* Hf2WN (Immm): GGA-PBEsol bulk modulus B 198 GPa
* ordered Hf0.25Zr0.25Ti0.5N (Pmmm): PET-MAD-S 1.6 (machine-learned potential) bulk modulus B 239 GPa
* TaNi2Al3 (P4/mmm): GGA-PBEsol bulk modulus B 172 GPa
* ordered Cd0.625Mg0.375Se0.5Te0.5 (R3m): MACE-MPA-0 (machine-learned potential) bulk modulus B 38 GPa
* Cu10AgAu (C2/m): GGA-PBEsol bulk modulus B 164 GPa
* Ca2CoPtN (P4/mmm): GGA-PBEsol bulk modulus B 98 GPa
* Fe2Co3Ge (P-3m1): GGA-PBEsol bulk modulus B 207 GPa
* SrRuFeB2 (I-4m2): GGA-PBEsol bulk modulus B 65 GPa
* ZrNiSi (P6_3mc): PET-OMat-S (machine-learned potential) bulk modulus B 150 GPa
* CaCdCu (P4/nmm): GGA-PBEsol bulk modulus B 49 GPa
* ordered Ga1.5Al0.5PN (Cmm2): r²SCAN bulk modulus B 125 GPa
* CaZrP (P4/nmm): GGA-PBEsol bulk modulus B 78 GPa